compound; symmetry; case; experimental value; functional; remark; result
Sr7EuAg8(AsO4)8; Cm; -; -; r²SCAN; the magnetic order is undecided; magnetization M 0.12 μB/atom
Ca12RhCu11As12(11-24) slab; No. 189; -; -; r²SCAN; on the RhCu5As6 side of (11−24), next to Rh; "r2SCAN activation energy for CH4 dissociation from the gas phase 0.22 eV; DFT-r2SCAN reaction barrier for CH4 dissociation from the adsorbed molecular precursor 0.42 eV; transition-state energy E_TS for dissociative adsorption of CH4 (r²SCAN) 0.22 eV"
21R-SiC; No. 160; -; band gap = 2.86 eV (21R, exciton energy gap, at 4.2 or 6 K); HSE; -; calculated band gap 2.73 eV
PbLaMgTaO6; R3; -; -; an optimally tuned hybrid (PBE-based); -; "optimally tuned α_SR 21.9 %; ⟨r²⟩ − ⟨r⟩² of the Wannier function used for tuning 2.17 Å²"
ordered Mg0.5Zn0.5BeTe2; No. 82; -; -; r2SCAN+rVV10; -; bulk modulus B 52 GPa
Zn3CrN4; Pmn21; -; -; HSE; -; magnetization M 0.00 μB/atom
Cu3PSe2S2; No. 7; -; -; r²SCAN; -; "shear modulus of elasticity 35 GPa; Young's modulus (Y) 91 GPa"
stillwellite-type BaBPO5; -; neutral boron vacancy defect (Vac_{B}); -; r²SCAN; -; ΔM_tot per vacancy 1 Bohr magnetons